Computed values

Compound, Space group, Method, Absorption of a small sphere in water (400 to 700 nm) [μm²/μm³], Absorption of a small sphere in water (700 to 1350 nm) [μm²/μm³]
Pd5TlAs, P4/mmm, r2SCAN, 18, 3.7
La2Pd2Sn, P4/mbm, r2SCAN, 17, 6.7
Pt2AgZn2, P4/mbm, r2SCAN, 22, 4.9
Sb8Se3, R-3m, r2SCAN+rVV10, 8.0, 2.4
Y6AuSe5, C2/m, r2SCAN, 31, 8.2
TaV2W2Si10, I4/mmm, r2SCAN, 6.5, 6.1
Sr2Au3Al5, Ibam, r2SCAN, 24, 5.5
Hf2Pt3, Cmcm, r2SCAN, 12, 9.0
Ag3SiS4, Pmn21, r2SCAN, 2.6, 14
LaMgPd6, P4/mmm, r2SCAN, 13, 5.7
CoNiAl2, P4/mmm, r2SCAN, 18, 10
Y5Ge2Sb2, Cmce, r2SCAN+rVV10, 15, 5.8
Ag4Zn5Ga2, P2/m, r2SCAN, 9.5, 2.3
NiPtGa6, C2/m, r2SCAN, 15, 3.4
ScMgAg2, Fm-3m, r2SCAN, 32, 6.0
TmNi2B2C (thulium nickel borocarbide), I4/mmm, r2SCAN, 17, 6.3
Rh2SnBi, P-6m2, r2SCAN, 20, 6.1
CaAu8Al4, I4/mmm, r2SCAN, 19, 2.9
Mg4Ni, Ibam, r2SCAN, 12, 2.9
B1 zinc selenide, -, r2SCAN, 2.3, 0.33
Ta2RhPd6, C2/m, r2SCAN, 10, 3.8
PdPtZn, Cmcm, r2SCAN, 21, 5.2
Pt2TaAl, P4/mmm, r2SCAN, 19, 5.2
Ba5Ga5Si, P-6m2, r2SCAN, 14, 4.8